DFT results

Compound & Case & Functional & Remark & Core-level Ir 4f7/2 binding energy (from the Fermi level, calibrated to one measured line) [eV] & Core-level Ir 4f7/2 binding-energy shift (relative to the substrate's own line) [eV] \\
\hline
Ir(111) (clean surface) & surface Ir atom (bonded to H and 9 Ir; level with the adsorbate-free surface's top heavy atom; one of 5 alike) beside reacted H2Se (split into Se (on Ir) and 2 × H (on Ir)), at a coverage of 0.98/nm² & RPBE ΔSCF on r2SCAN+rVV10 geometries & its lab check passed, but had no case like this; other products may be lower & 60.36 & -0.44 \\